Computed values

Pd-Ag-Sn compound Pd$_9$AgSn$_2$ in P4/mmm, tetragonal by HISS => density of states N(E) averaged over approximately E$_F$ ± 0.4 eV 0.421 states/eV per atom
NiTe$_2$V$_2$O$_{10}$ in P$\bar{1}$, triclinic by r2SCAN => largest on-site spin moment 1.638 Bohr magnetons
Pt-Ag-Cu compound Pt$_4$AgCu$_5$ in P4/mmm, tetragonal, (101) facet, 5.4 Å film by optPBE-vdW => work function φ 5.07 eV
ordered Rb$_2$S$_{0.5}$Se$_{0.5}$ in R$\bar{3}$m, rhombohedral by PBEsol (remark: doubtful) => hole effective mass (harmonic mean over directions) 2.597 m0